Task: estimate the r2SCAN on r2SCAN+rVV10 geometries result for a surface W atom (bonded to 10 W, and to C and O of the adsorbate; 0.1 Å above the adsorbate-free surface's top heavy atom; one of 4 alike) beside the adsorbed product of the step Ru(dmbd)(CO)3 → Ru(dmbd)(CO)2* + CO* (dmbd = 2,3-dimethylbutadiene) on pristine tungsten (110) substrate (coverage 0.88 per nm²) (remark: the product may have lower forms).
Answer: Bader charge of W (ground state) 0.22 e, Bader charge of W (with the core hole, counting its charge) -0.34 e and range of the initial-state W 4f7/2 shifts over the like atoms (highest less lowest) 0.34 eV

Q: What does r2SCAN ΔSCF on r2SCAN+rVV10 geometries give for a surface Co atom (bonded to 9 Co, and to Cl and W of the adsorbate; level with the adsorbate-free surface's top heavy atom; one of 3 alike) beside the adsorbed product of the step WCl5 → WCl4* + Cl* on pristine cobalt (0001) substrate (coverage 1.19 per nm²) (remark: its lab check passed, but had no case like this; the program warned about the relaxation's electronic state; its calibration, in a metal, may not carry over; the product may have lower forms; about the mean of a spin-split line)?
A: The core-level Co 2p3/2 binding energy (from the Fermi level, calibrated to one measured line) is 778.30 eV.

Q: What does ωB97M-V//PBE0-D3(BJ) give for the gas-phase reaction TaF5(PH3) → TaF5 + PH3 (remark: not checked against measurements)?
A: The Gibbs energy of reaction at 298 K and 1 bar is 15 kJ/mol, the Gibbs energy of reaction at 500 K and 1 bar is -13 kJ/mol and the Gibbs energy of reaction at 700 K and 1 bar is -40 kJ/mol.

Task: estimate the DFT (LDA) result for AlGaSe2Te in a single α-In2Se3-type layer with bottom-up stacking Se, Al, Te, Ga, Se (the polar form is the one with its fourfold metal below, in the reversed form with its fourfold metal above, on the polar form's lattice) (remark: not checked against measurements; the polar form is unstable).
Answer: electrostatic potential step (vacuum above minus below) 1.305 V

Task: estimate the rev-vdW-DF2//r2SCAN+rVV10 result for the removal of one surface atom as SiH4(g) on 4H-SiC(0001) with one H on each top Si atom, after adsorbing 12.2 H per nm² (0.98 nm² cell) (remark: not checked against measurements; a rebuilt layer, which a real surface needn't reach; an upper bound; on the hexagonally stacked one of this polytype's two terraces).
Answer: removal energy (at the easiest site found, with any ligands taken from the surface) 0.49 eV

Q: What does DFT (r2SCAN) give for interstitial Ar diffusion in Ni2Al3 (P-3m1) (at the highest saddle for diffusion in three dimensions, Ar next to 4 Al and 3 Ni, host Ni/Al displaced off the lattice sites)?
A: The shortest Ar-Al distance is 2.41 Å, the shortest Ar-Ni distance is 2.44 Å, the distance of Ar from the nearest ideal Al site (a vacated one) is 1.01 Å and the distance of Ar from the nearest vacated Ni site is 1.8 Å.

Q: What does r2SCAN ΔSCF on r2SCAN+rVV10 geometries give for a Si atom (bonded to 2 H and 2 I, and to N of the surface) of intact adsorbed SiH2I2 on distorted, bare (100) slab of cubic TaN (coverage 0.65 per nm²) (remark: not checked against measurements; the thin slab distorts; the surface is metastable, as it has a lower form; the slab is probably too thin, so it may be 0.4 eV off; at best metastable, as a reacted form is lower)?
A: The core-level Si 2p3/2 binding-energy shift (relative to Si bonded to 2 H and 2 I in gaseous SiH2I2, after adding the adsorbate-free surface's work function) is -2.91 eV, the initial-state part of the Si 2p3/2 shift (relative to Si bonded to 2 H and 2 I in gaseous SiH2I2, after adding the adsorbate-free surface's work function) is -0.67 eV and the final-state (screening) part of the Si 2p3/2 shift (relative to Si bonded to 2 H and 2 I in gaseous SiH2I2, after adding the adsorbate-free surface's work function) is -2.24 eV.

Task: estimate the r2SCAN with a full core hole result for an O atom (of a hydroxyl; neighbours Ga at 1.92 Å (which has 4 O), Zn at 2.17 Å (4 O), In at 2.19 Å (6 O); H at 0.989 Å; 0.99 Å from the defect) at interstitial H (charge +1; as a hydroxyl; nearest metals Ga at 2.4 Å, Zn at 2.6 Å, Ga at 2.6 Å, In at 2.7 Å and In at 2.7 Å) in amorphous InGaZnO4 generated with a cooling rate of 270 K/ps (1 eV broadening, energy scale calibrated to ZnO's measured peak) (remark: such values missed their lab check; a learned potential made the glass).
Answer: onset of the O K-edge absorption (where the cross-section reaches 0.25 Mb) 534.00 eV, centroid of the O K-edge absorption (over 528 to 548 eV) 539.93 eV, peak energy of the O K-edge absorption (1st of 3 peaks) 535.7 eV, peak energy of the O K-edge absorption (2nd of 3 peaks) 537.3 eV and peak energy of the O K-edge absorption (3rd of 3 peaks) 539.8 eV

Q: What does DFT (r2SCAN) give for an In atom (bonded to 5 O; 2.84 Å from the defect) at interstitial H (charge +1; as a hydroxyl; nearest metals In at 2.4 Å, In at 2.7 Å, In at 2.7 Å, In at 2.8 Å and In at 2.8 Å) in glassy In2O3 (remark: not checked against measurements; a learned potential made the glass; without the cell's charged background, about 0.2 eV higher per unit of positive charge; with the core hole its sign may differ)?
A: The initial-state In 1s binding-energy shift (relative to its element's mean in the defect-free film) is -0.27 eV and the initial-state In 1s binding-energy shift (relative to the same atom without the defect) is 0.17 eV.

Q: What does r2SCAN ΔSCF on r2SCAN+rVV10 geometries give for a C atom (bonded to H, N and 2 C; C-N 1.47 Å, C-C 1.54 Å) of intact adsorbed SiH3(NiPr2) on hydroxylated monoclinic ZrO2(-111), with 4.5 bridging OH per nm² (coverage 0.75 per nm²) (remark: not checked against measurements; a bond of the surface opens)?
A: The core-level C 1s binding-energy shift (relative to C bonded to H, N and 2 C in gaseous SiH3(NiPr2), 1.47, 1.53 and 1.53 Å from its heavy neighbours) is -1.37 eV, the initial-state part of the C 1s shift (relative to C bonded to H, N and 2 C in gaseous SiH3(NiPr2), 1.47, 1.53 and 1.53 Å from its heavy neighbours) is -0.13 eV and the final-state (screening) part of the C 1s shift (relative to C bonded to H, N and 2 C in gaseous SiH3(NiPr2), 1.47, 1.53 and 1.53 Å from its heavy neighbours) is -1.24 eV.

Task: estimate the ωB97M-V//ωB97X-D3(BJ) result for gaseous Nb(SiMe3)F3 (name: trifluoro(trimethylsilyl)niobium) (remark: not checked against measurements; a ground state's spin is unsure).
Answer: adiabatic ionization energy (the cation is rearranged) 6.90 eV

Task: estimate the DFT (r2SCAN) result for an O atom (bonded to 3 Ga at 1.84 to 1.99 Å) (the higher in coupling of 2 such) in amorphous Ga2O3 (defect-free, quenched sample 8) (remark: such values missed their lab check; a learned potential made the glass).
Answer: quadrupole coupling C_Q of ¹⁷O 5.88 MHz and field-gradient asymmetry η 0.72

Q: What does LAK ΔSCF on r2SCAN geometries give for an O atom (neighbours Ga at 1.85 Å (which has 4 O), Ga at 1.87 Å (4 O), Ga at 1.97 Å (5 O)) (the lower in initial-state shift of 2 such) in amorphous ternary oxide containing gallium and zinc in a mole ratio of 2 to 1 (defect-free, quenched sample 3) (remark: not checked against measurements; a learned potential made the glass)?
A: The core-level O 1s binding-energy shift (relative to its element's mean in the defect-free film) is 0.28 eV.

Task: estimate the DFT (r2SCAN) result for zb-ZnO:Zr with Zr on 4.17% of cation sites and compensating cation vacancies on 4.17% (stress-free, one quasi-random Zn44Zr2O48 cell) (remark: not checked against measurements).
Answer: energy relative to the wurtzite phase 3.2 meV per formula unit

Task: estimate the r2SCAN+rVV10 result for an F atom (in HF, which has no bond to the surface; bonded to H; donating an H bond to F) of reacted F2 (split into HF (with H from the slab, with no bond to the surface) and F (on Ge)) on Ge(100)-(2×1), with one H on each dimer atom (coverage 0.78 per nm²) (remark: other products may be lower).
Answer: bond length F-H 0.95 Å, hydrogen-bond length from H to its acceptor (donated to F) 1.60 Å and height above the adsorbate-free surface's top heavy atom 1.3 Å

Q: What does HSE06 on r2SCAN geometries give for an O atom (bonded to 3 Ga at 1.82 to 1.97 Å) in amorphous 1:4:1 indium-gallium-zinc oxide (defect-free, quenched sample 6) (remark: such values missed their lab check; a learned potential made the glass)?
A: The quadrupole coupling C_Q of ¹⁷O is 5.63 MHz.

Task: estimate the DD-r2SCAN result for the Ge(Si)–C(Si) complex in quartz (SiO2) (P3221) (net spin 1 μB at charge -1 and 0 μB at charge -2) (remark: one charge is never the lowest (negative U); the same atoms are lower as another defect; such values missed their lab check).
Answer: emission width at 0 K (hole capture at charge -2) 0.63 eV

Task: estimate the r2SCAN on HSE06 geometries result for the Au(Sn) defect in tetragonal rutile SnO2 (charge -1, spin 1, about D2h symmetry, nucleus: O with 2 Sn at 2.02 Å and 1 Au at 2.13 Å, 2.13 Å from the atom with the most spin, mean of 2 alike) (remark: the ground state is unsure).
Answer: quadrupole coupling eQVzz/h of ¹⁷O 7.41 MHz and net spin on the atom (in its Voronoi cell) 0.128 electrons

Task: estimate the CCSD(T)//ωB97X-D3(BJ) result for the gas-phase ion-pair formation e⁻ + MoCp(NO) → MoCp⁺ + NO⁻ + e⁻ (remark: not checked against measurements; some of this molecule's thresholds have a large triples correction; a ground state's spin is unsure).
Answer: thermochemical threshold energy at 0 K 9.33 eV

Task: estimate the LAK + Landauer transport result for B at the Σ9 (114)[1-10] symmetric tilt grain boundary in fcc Rh (interstitial, 3.26 solute atoms per nm²) (remark: the same calculation in r2SCAN missed its lab check on pure metals' clean boundaries; may not be converged).
Answer: specific resistance added to the clean boundary's 0.105 fΩ m², specific resistance 0.504 fΩ m², mean electron reflection probability 54.6 % and Landauer conductance per area 1.084 ×10¹⁵ S/m²

Q: What does HSE06 on r2SCAN geometries give for a Ga atom (bonded to 5 O; to 4 O without the defect; 3.76 Å from the defect) at interstitial H (charge -1; as H on metal; nearest metals Zn at 1.7 Å, In at 1.8 Å, In at 2.6 Å, In at 3.3 Å and Ga at 3.7 Å) in amorphous 3:2:1 indium-gallium-zinc oxide (remark: such values missed their lab check; a learned potential made the glass; usually not the lowest form at this charge; the sign means little, as η is near 1)?
A: The quadrupole coupling C_Q of ⁷¹Ga is -18.3 MHz.

Task: estimate the ωB97M-V/C-PCM//B3LYP-D4 result for aqueous HF etching of the Si–O bond of Si(OH)3-OC2H5 (cluster model of deposited SiO2) (3 further explicit waters, etchant at 1 mol/L, associative path) (remark: this method missed its lab check; in ωB97M-V/SMD it lies below a neighboring minimum, so is no barrier from that side).
Answer: Gibbs energy of the second transition state relative to the separated reactants (2 H transfers, 25 °C) 52.5 kJ/mol

Q: What does rev-vdW-DF2 give for adsorbed Al(C2H5)3I splitting into adsorbed Al(C2H5)2I and C2H5 on the η2-CuAl(001) slab (Al/Cu-terminated, axes b < c < a)?
A: The Al-C distance in the transition state (breaking bond) is 3.13 Å, the magnitude of the transition state's imaginary frequency (rigid slab) is 73 cm-1, the net Bader charge on the adsorbate in the transition state is -0.85 e and the zero-point correction to the forward barrier is -0.03 eV.

Task: estimate the HSE06 on r2SCAN geometries result for a Zn atom (bonded to 5 O at 1.90 to 2.40 Å) in amorphous ternary oxide containing gallium and zinc in a mole ratio of 1 to 1 (defect-free, quenched sample 5) (remark: such values missed their lab check; a learned potential made the glass).
Answer: quadrupole coupling C_Q of ⁶⁷Zn 28.2 MHz

Task: estimate the r2SCAN+rVV10 result for the band of the bend of GeH bonded to Ge and two Si (2 modes per cell) at the reacting site after the step SiH3CH3(g) → SiH2CH3* + H* (at the two atoms of one dimer (bare Ge and bare Ge)) on Si(001)-(2×1) slab with the remaining surface sites passivated by hydrogen (2.4 nm² cell) (remark: not checked against measurements; the product may have lower forms).
Answer: infrared intensity (per cell, field normal to the surface) 0.5 km/mol

Task: estimate the DFT (r2SCAN) result for substitutional Mn on the B site at the P-core 30° Shockley partial in BP (F-43m) (Burgers vector 1/6⟨112⟩, line along ⟨110⟩, glide plane (111), core structure: glide set, with its core atoms paired along the line, one defect per 12.8 Å of line) (remark: this method missed its lab check in Si).
Answer: binding energy to the dislocation (positive if they attract, Fermi level 0.15 eV above the valence band) 1.62 eV and binding energy to the dislocation (positive if they attract, Fermi level 1.15 eV above the valence band) 2.23 eV

Task: estimate the transition-state theory on RPBE with PBEsol's prefactor result for a Ta monomer on Mo(100) (remark: the same calculation in r2SCAN+rVV10 missed its lab check on barriers; the prefactor is assumed, and may be tenfold off).
Answer: rate per path of exchange with a surface atom (25 °C) 2.9e-14 s⁻¹, rate per path of exchange with a surface atom (100 °C) 4.9e-09 s⁻¹, rate per path of exchange with a surface atom (250 °C) 0.0044 s⁻¹ and rate per path of exchange with a surface atom (400 °C) 8.7 s⁻¹

Task: estimate the rev-vdW-DF2//r2SCAN+rVV10 result for the reaction N(surface) + 3/2 Cl2(g) → 3 Cl(surface) + 1/2 N2(g) on formerly bare NbN(100) after exchanging 1.3 N per nm² for Cl at 3 Cl per N (0.78 nm² cell) (remark: not checked against measurements).
Answer: mean reaction energy (from zero up to this coverage) -5.24 eV

Task: estimate the TASK on r2SCAN geometries result for F-43m GaP with [Ge_P] = 1.5×10²¹ cm⁻³ (6.25% of P sites) (periodic array of neutral dopants, at the undoped r2SCAN lattice, no spin-orbit coupling) (remark: not checked against measurements; the mass is rough, as the band is strongly mixed).
Answer: band velocity relative to the undoped band's (corrected for the array's band folding, at the Fermi surface) 1.02

Task: estimate the r2SCAN+rVV10 on rescaled rev-vdW-DF2 geometries result for Si-terminated hexagonal MoSi2(10-11) slab with F in a subsurface interstitial position (the most weakly bound atom of an adsorbed layer of 5.6 F atoms/nm² (4 per cell), with the others left on the surface, most stable site 2.15 to 4.3 Å deep) (remark: the same calculation in rev-vdW-DF2 missed its lab check on pure metals; metastable, as a structure with a displaced host atom lies lower).
Answer: energy relative to F on the surface 5.16 eV

Task: estimate the ωB97X-D3(BJ) result for the gas-phase oxidative addition WCp2 + H2S → WHCp2(SH).
Answer: Hirshfeld charge on the W in the product 0.25 e

Task: estimate the r2SCAN+rVV10 result for a free-standing (101) film of 6 cation layers cut from tetragonal (P42/nmc) ZrO2 (indexed on a 3.6 × 3.6 × 5.2 Å cell, with 2 H2O taken up on each face, doped with 2 Al for Zr and 1 O vacancy per 45 Å² cell, dopants in the outermost cation layer) (remark: not checked against measurements; includes a lasting rearrangement of the host; sensitive to the arrangement of H).
Answer: change on doping in the vacuum-level step (face near the dopants minus far face) 0.22 eV